First-principles data

1. Rb2WCl6 (C2/m), (110) surface, ending in RbCl3 over W, from the bulk band edges: HSE06 IP 5.69 eV
2. wurtzite beryllium selenide, Be_i defect: HSE06 (remark: further charges may be stable) ε(+2/+1) − Ev 1.69 eV, Ec − ε(+2/+1) 2.43 eV, ε(+1/0) − Ev 2.34 eV, donor ionization energy (+1/0) 1.78 eV, ε(0/−2) − Ev 3.48 eV, Ec − ε(0/−2) 0.64 eV
3. hexagonal molybdenum monophosphide (MoP) (#187), dilute Fe solute: r2SCAN (remark: it replaces Mo) ΔH_soln (at solute saturation) 0.95 eV, volume difference relative to the pure host -2.5 Å³ per solute atom, solute magnetic moment 2.3 μB
4. zinc-blende aluminium arsenide, interstitial C diffusion, neutral, unpaired electrons: 2: RPA+ on r2SCAN's orbitals (remark: The search reached its limit of time before it had tried every likely hop, so a lower path is likelier than usual; If the spin changes on the way, to 0 unpaired electrons, the barrier in r2SCAN could be as low as 0.93 eV; If the spin changes on the way, to 0 unpaired electrons, the barrier in HSE06 could be as low as 0.80 eV) migration barrier in all three dimensions 1.49 eV
5. monoclinic Ba2MnSi2O7 (#15), (010) surface plane, 2 Ba termination above 2 O: r2SCAN+U atom-projected moment m of the Mn atoms closest to the surface 4.05 μB
6. tetragonal beryllium monoxide (BeO) (#136), Co_Be defect: r2SCAN with HSE06 band edges emission FWHM at room temperature for hole capture in charge state -1 0.83 eV
7. Li2PdO2 (Immm), interstitial Li, in the growth that favours it most: r2SCAN with HSE06 band edges (remark: further charges may be stable) formation energy with the Fermi level at midgap 1.71 eV
8. ZrGe (Pnma), (210) surface, ending in Ge over Zr: r2SCAN average surface stress (fxx + fyy)/2 (positive in tension) 2.2 N/m
9. orthorhombic Ba2OSe (#31), F_Se defect: r2SCAN+rVV10 with HSE06 band edges no. of unpaired electrons for defect charge +1 0.00, no. of unpaired electrons for defect charge 0 1
10. monoclinic Ba2V2Te2O11 (#11), (001) surface plane, O termination above V, 2 O, O, BaO and 2 Te, from the bulk band edges: r2SCAN IP 8.22 eV
11. α-praseodymium metaborate, (110) surface plane, O termination above O and B: r2SCAN (remark: 4f levels left out) E − E_VBM of occupied surface states 0.77 eV, unoccupied surface-state depth (Ec − Ess) 0.14 eV, average surface stress (fxx + fyy)/2 (positive in tension) 1.3 N/m
12. CdZnSi2As4 (I-4), (001) surface, ending in half a plane of As over ZnSi, from the bulk band edges: HSE06 IP 5.69 eV
13. trigonal Yb2O2(CN2) (#164), (0001) surface plane, O termination above Yb: r2SCAN average surface stress (fxx + fyy)/2 (positive in tension) 4.8 N/m
14. Rb2Cu2TiS4 (P42/mcm, no. 132), substitutional Er on the Cu site: r2SCAN with HSE06 band edges (remark: further charges may be stable; 4f levels left out) ε(+2/0) − Ev 1.49 eV, Ec − ε(+2/0) 1.15 eV
15. w-aluminium nitride, N_Al defect: r2SCAN with HSE06 band edges (remark: further charges may be stable) no. of unpaired electrons for defect charge +2 0.00, no. of unpaired electrons for defect charge +1 1, no. of unpaired electrons for defect charge 0 0.00, no. of unpaired electrons for defect charge -1 1, no. of unpaired electrons for defect charge -3 1, no. of unpaired electrons for defect charge -4 0.00
16. orthorhombic GeNF (#36), (010) surface plane, F termination above Ge, from the bulk band edges: r2SCAN+rVV10 IP 9.01 eV
17. diamond (carbon), N_C-B_C pair: HSE06 complex binding energy for B_C[−1] + N_C[+1] → (B_C-N_C)[0] (positive if bound) 2.25 eV, complex binding energy for B_C[−1] + N_C[0] → (B_C-N_C)[−1] (positive if bound) 0.90 eV
18. Si0.381Ge0.619O2 (#136), random alloy: HSE06 calculated energy gap 4.77 eV
19. trigonal Na2PdF6 (#150): r2SCAN E_above_hull 0.0 meV per atom, E_coh per atom 3.54 eV per atom, volumetric mass density 3.52 g/cm3
20. monoclinic La3Si2O8Cl (#15), migration of the La vacancy, ion charge: 3, path: the easiest: r2SCAN on a learned potential's paths migration energy 2.72 eV
21. monoclinic BaBiBS4 (#12), Bi_Ba defect, growth conditions giving the lowest defect formation energy: r2SCAN with HSE06 band edges (remark: further charges may be stable; From another starting structure this defect rearranged the whole cell, so a lower form exists, its energies are upper limits, and its levels may be wrong) E_form at the VBM (q = +1) -1.33 eV
22. Cr0.381Hf0.619Se2 (#164), random alloy: r2SCAN+rVV10 mixing energy 29.5 meV per atom, enthalpic interaction parameter 0.375 eV per shared site, net spin moment ms 0.32 μ_B/atom, volumetric mass density 6.84 g/cm3, deviation from Vegard's law, (V − V_Vegard)/V_Vegard 0.4 %
23. orthorhombic SrBiO2Br (#63), N_O defect: r2SCAN with HSE06 band edges no. of unpaired electrons for defect charge +3 2, no. of unpaired electrons for defect charge +2 1, no. of unpaired electrons for defect charge +1 0.00, no. of unpaired electrons for defect charge 0 1, no. of unpaired electrons for defect charge -1 0.00
24. orthorhombic Mg2GeS4 (#62), Fe_Mg defect, under growth conditions most conducive to the defect, on the 4a site at (0, 0, 0): r2SCAN with HSE06 band edges formation energy with the Fermi level at midgap 0.22 eV
25. titanium(IV) oxide-II (#60), Si_Ti defect: HSE06 ε(+2/+1) − Ev 0.80 eV, Ec − ε(+2/+1) 3.39 eV, ε(+1/0) − Ev 0.85 eV, donor ionization energy (+1/0) 3.35 eV
26. tetragonal Zr2Ni2InSb (#122), (001) surface plane, 2 Ni termination above Zr2InSb and, on the other side, Zr2InSb termination above 2 Ni: r2SCAN mean specific surface energy 1.94 J m⁻², half the trace of the mean surface stress tensor (tensile positive) 1.3 N/m
27. hexagonal Ba5Al5Si (#187), (0001) surface plane, BaSi termination above Ba: r2SCAN work function 2.67 eV
28. orthorhombic magnesium ditantalate (MgTa2O6) (#60), Li_Mg defect: r2SCAN with HSE06 band edges (remark: further charges may be stable) no. of unpaired electrons for defect charge 0 1, no. of unpaired electrons for defect charge -1 0.00
29. Mn3Sn2 (Pnma), (001) surface, ending in Sn over 2 Mn: r2SCAN surface energy σ 0.98 J m⁻²
30. Mg2Cu3Si (P63/mmc), (10-11) surface, ending in half a plane of Si over MgCu: r2SCAN work function 3.70 eV
31. SrMgCo2F8 (P2/m), (011) surface, ending in half a plane of MgF2 over F, from the bulk band edges: r2SCAN+U IP 6.80 eV
32. monoclinic Cs2GeSe3 (#12), (11-1) surface plane, Cs termination above Se, from the bulk band edges: r2SCAN+rVV10 electron affinity 2.41 eV